First-principles data

## hydroxylated monoclinic HfO₂(1̄11) surface (2.3 terminal OH/nm², 2.3 bridging OH/nm²), surface Hf atom (bonded to 6 O, and to F of the adsorbate; 1.9 Å below the adsorbate-free surface's top heavy atom) beside intact adsorbed SF6, coverage = 0.76/nm2
r2SCAN+rVV10 results
smallest bond length d(Hf–O): 1.97 Å
maximum Hf–O bond length: 2.28 Å
distance from surface Hf to the bonded F atom of the adsorbate: 2.59 Å